According to hybrid DFT (HSE06), calcium-ferrite-type CaGa2O4 has a computed least direct gap of 5.26 eV.
According to hybrid DFT (HSE06), Pb2SiSe4 (P21/c) has a computed least direct gap of 2.21 eV and a computed band gap with spin-orbit coupling of 1.94 eV.
At the DFT (r2SCAN) level, the (001) face of LiAgMgI4 (I-4) shows a surface energy of 0.13 J/m2.
At the DFT (r2SCAN) level, Ir3InGa2 (P4/mmm) shows a net magnetic moment of 0.00 μB/atom.
According to r²SCAN+rVV10, MnIn15Sb8P8 (C2) has a density of 5.30 g/cm³, an energy above competing phases of 57 meV/atom, a cohesive energy of 3.17 eV/atom and a states at Fermi level of 0.12 per eV per atom.
According to DFT (r2SCAN), the neutral tantalum vacancy (V_Ta) in NaTaN2 (R-3m) (Ta-rich growth conditions) has a formation energy of 8.45 eV.
At the DFT (r2SCAN) level, ZrTi2Ge (P42/n) shows a density of 5.82 g/cm³, an energy above competing phases of 117 meV/atom, a cohesive energy of 5.24 eV/atom and a states at Fermi level of 0.57 per eV per atom.
According to DFT (r2SCAN), the (111) surface of Nb3W (Fm-3m) has a surface energy of 2.75 J/m2.
At the r²SCAN+rVV10 level, MgAs4 (P41212) shows a binding energy of a hydrogen-like donor of 89.2 meV, an orbital radius of a hydrogen-like donor of 5.7 Å and a static permittivity that screens a point charge of 14.3.
At the hybrid DFT (HSE06) level, BaTa4O11 (P6322) shows a computed least direct gap of 5.13 eV and a computed band gap with spin-orbit coupling of 4.79 eV.
According to r²SCAN+rVV10, Cu2PSe3 (Imm2) has a net magnetic moment of 0.00 μB/atom.
At the the study of a defect (r²SCAN, against HSE06's band edges, with one trapped carrier's self-interaction removed) level, the hydrogen interstitial (H_i) in Ga4TiO8 (C2/m) shows a defect's formation energy in mid-gap, under the growth that favours it of -0.39 eV.
According to r²SCAN, against HSE06's band edges, a substitutional copper impurity at the strontium site (Cu_Sr) in K2SrTh2Mo6O24 (P-1) has a defect's donor level, below the conduction-band bottom of 2.74 eV, a defect's acceptor level, above the valence-band top of 2.72 eV and a defect's deepest level, from the nearer band edge of 1.30 eV.
According to r²SCAN+rVV10, the neutral selenium vacancy (V_Se) in Na6Si2Se7 (C2/c) (Se-rich growth conditions) has a formation energy of 1.95 eV.
According to the study of doping limits (r²SCAN+rVV10, against HSE06's band edges), KGaGeS4 (P21) has a n-type doping limit below the conduction-band bottom of 1.20 eV and a p-type doping limit above the valence-band top of 1.05 eV.
At the r²SCAN+rVV10 level, ZrSbSe (Immm) shows a net magnetic moment of 0.00 μB/atom.